Computed values

r²SCAN gives wurtzite GaN alloyed with Ca and Si at 8.33% and 8.33% of the cation sites, respectively ((0001) film at 0% biaxial strain, one quasi-random Ga40Ca4Si4N48 cell, uniform polarization reversal through the layered hexagonal structure) (remark: the same calculation in r2SCAN+rVV10 missed its lab check; real films switch at far lower fields) an Ec,int from the path's maximum slope, forward direction of 42.6 MV/cm and a backward intrinsic coercive field (maximum-slope estimate from the switching path) of 42.0 MV/cm.
r2SCAN+rVV10 gives polar orthorhombic (Pca21) HfO2 with Y on 12.5% of the cation sites and W on 6.25% of the cation sites (stress-free, one quasi-random Hf26Y4W2O64 cell, uniform polarization reversal through the tetragonal structure) (remark: this method missed its lab check; probably an upper bound; real films switch at far lower fields) an Ec,int from the path's maximum slope, forward direction of 14.2 MV/cm and a backward intrinsic coercive field (maximum-slope estimate from the switching path) of 10.9 MV/cm.